First-principles data

VO₂F [Cc, monoclinic] by r²SCAN -> incompressibility 29 GPa
HfNiPdAl [P63mc] by r²SCAN -> incompressibility 166 GPa
SrRh₆B₄ [P6/mmm, hexagonal] by r²SCAN -> incompressibility 194 GPa
Ti₂MnRh₂CuAl₂ [P4̄m2, tetragonal] by r²SCAN -> incompressibility 193 GPa
Dy₂Cr₂C₃ [C2/m, monoclinic] by r²SCAN -> incompressibility 157 GPa
Ba₂GeSi₃O₁₀ [P2₁, monoclinic] by r²SCAN -> incompressibility 55 GPa
LaRhSi₂ [R3̄m, rhombohedral] by r²SCAN -> incompressibility 123 GPa
Ba₂Pd₃AuGe₄ [P4̄m2, tetragonal] by r²SCAN -> incompressibility 79 GPa